formula	space group	system	functional	remark	result
layer-ordered wurtzite AlN with B on 8.33% of cation sites, filling one basal plane after the next adjacent one	-	fully relaxed Al$_{44}$B$_4$N$_{48}$ supercell, single-domain	hybrid DFT (HSE06)	the same calculation in r2SCAN+rVV10 missed its lab check	piezoelectric strain coefficient d$_{33}$ 5.1 pm/V; piezoelectric strain coefficient d$_{31}$ -2.1 pm/V; piezoelectric strain coefficient d$_{15}$ -2.1 pm/V; piezoelectric strain coefficient d33,f of a laterally clamped film, along c 3.93 pm/V
W on In's site near the interface of amorphous HfO2 on amorphous In3GaZn2O8	-	3.0 Å into the amorphous In3GaZn2O8 from interface 1	DFT (r2SCAN)	one site in one model; shallow levels aren't counted	charge state stable throughout the band gap of amorphous In$_3$GaZn$_2$O$_8$ 3 e
pristine Ru(0001)	-	surface Ru atom (bonded to 9 Ru, and to Cl and Ta of the adsorbate; 0.1 Å above the adsorbate-free surface's top heavy atom; one of 2 alike) beside intact adsorbed TaCl5, surface concentration Γ = 0.99 nm⁻²	PBEsol ΔSCF on r2SCAN+rVV10 geometries	its lab check passed, but had no case like this	Ru 3d5/2 core-electron binding energy (CEBE) from E$_F$ on a scale anchored to one measured line 279.79 eV; Ru 3d5/2 binding energy shift relative to the substrate peak -0.20 eV
CaF2	Fm-3m	B on F's site, in the growth that favours it most, with chemical potentials relative to the elements of -0.58 eV for B and -6.36 eV for F	r2SCAN with HSE06 band edges	an unsure finite-size correction; not checked against measurements	formation energy in the +3 charge state with the Fermi level at the valence band maximum -10.72 eV; formation energy in the -3 charge state with the Fermi level at the valence band maximum 30.93 eV; formation energy in the -4 charge state with the Fermi level at the valence band maximum 40.22 eV
the transition state of the gas-phase abstraction GeCl4 + SiCl3 → GeCl3 + SiCl4	-	doublet path	ωB97X-D3(BJ)	-	magnitude of ν$_{imag}$ 350 cm^-1; net Hirshfeld charge on the first reactant moiety -0.04 e; sum of atomic spin populations over the first reactant 0.44
Al_4 cluster adsorbed on Cu(100)	-	most stable cluster geometry obtained, surface reaction not included	r2SCAN+rVV10	this method missed its lab check; a larger cell may hold a lower, longer shape	island binding energy per atom with respect to well-separated adatoms (> 0 if bound) 0.23 eV; adatom detachment energy (one atom, final state an isolated adatom) 0.51 eV; per-atom energy with the bulk metal as zero -0.28 eV; energy released per atom on forming the adsorbed cluster from free gas-phase atoms (positive if exothermic) 4.02 eV; energy to split into supported clusters of 2 and 2 atoms 0.63 eV
TaNF$_3$_ad + H_ad → TaNF$_2$_ad + HF_ad on TaN(10-11) (ε phase, N-terminated)	-	-	harmonic transition-state theory on rev-vdW-DF2	this method missed its lab check on barriers; freeing the products takes more than this barrier; probably too high; only an estimate, as no saddle converged; a reactant or product has no intact minimum	log10 k$_{fwd}$ (s⁻¹ per site, unit coverages) at 200 °C -11.6; log10 k$_{fwd}$ (s⁻¹ per site, unit coverages) at 300 °C -7.1; log10 k$_{fwd}$ (s⁻¹ per site, unit coverages) at 400 °C -3.9
InGaZnO$_4$ (amorphous, low density, 4.75 g/cm³)	-	In atom (with a share of the trapped electrons; neighbours O at 2.12, 2.17 and 2.63 Å; nearest metal Zn at 2.73 Å; 2.98 Å from the defect) at interstitial H (charge -1; as a hydroxyl; nearest metals In at 2.5 Å, Zn at 2.5 Å, In at 2.8 Å, Ga at 2.9 Å and In at 3.0 Å)	LAK on r2SCAN geometries	such values missed their lab check, which had only other elements; a learned potential made the glass; metals trap two of the electrons, and in HSE06 such forms are almost never as stable as charge +1	¹¹⁵In quadrupole coupling C_Q (eQV_zz/h) 421 MHz; η$_Q$ 0.79
pristine Mo(110)	-	ordered monolayer of the thiol C10H5F17S (R-SH → RS* + ½ H2, R = 1H,1H,2H,2H-perfluorodecyl), areal density 2.38 nm⁻², 1-molecule supercell	rev-vdW-DF2	this kind of calculation missed its lab check; such tilts were far too large	tail tilt angle θ from the surface normal 55 deg
the gas-phase dissociative electron attachment e⁻ + ZrCpBr → ZrBr⁻ + Cp	-	-	r2SCAN-D4//ωB97X-D3(BJ)	not checked against measurements	thermochemical onset at 0 K 3.82 eV
the gas-phase ion-pair formation e⁻ + TiCl(OH)2 → TiCl(OH)⁺ + OH⁻ + e⁻	-	-	PBE0-D3(BJ)//ωB97X-D3(BJ)	not checked against measurements	thermochemical onset at 0 K 10.75 eV
wurtzite-structure Al$_{0.67}$Sc$_{0.33}$N with 16.7% of its cation sites occupied by B	-	(0001) epitaxial film, -1% biaxial strain, alloy modeled by one Al$_{24}$Sc$_{16}$B$_8$N$_{48}$ SQS	DFT (r2SCAN)	the same calculation in r2SCAN+rVV10 missed its lab check	ordinary component of the high-frequency dielectric tensor, E ⊥ c 5.27; optical dielectric constant along the c-axis 5.35